[ωB97X-D3(BJ)] gaseous [(AlH3)2]⁻, doublet, rearranged, anion of: aluminium trihydride dimer: Al–Al interatomic distance = 3.085 angstrom, shortest d(Al–H) = 1.608 angstrom
[ωB97X-D3(BJ)] gaseous [(AlI3)2]⁺, doublet, rearranged, cation of: aluminium triiodide dimer: Al–Al interatomic distance = 3.201 angstrom, shortest d(Al–I) = 2.398 angstrom
[ωB97X-D3(BJ)] gaseous Al2Me6, name: trimethylaluminium dimer: Al–Al interatomic distance = 2.564 angstrom, shortest d(Al–C) = 1.954 angstrom